Calculated properties

r²SCAN predicts that LiLaTi2O6 [Pmma] has a ρ_calc of 4.97 g/cm3 and a cohesive energy of 6.51 eV/atom.
r²SCAN+U predicts that monoclinic Ni2Fe3F12 [No. 3] has a theoretical min. direct gap of 0.89 eV.